At the DFT-LDA level, Ag2ZnSiSeS3 (space group P1) shows a mixing energy relative to Ag2ZnSiSe4 and Ag2ZnSiS4 in the I-4 structure of 3.615 meV per atom. At the r²SCANh level, ZnAg2SiSe2S2 (space group C2) shows a mixing energy relative to Ag2ZnSiSe4 and Ag2ZnSiS4 in the I-4 structure of 4.635 meV per atom.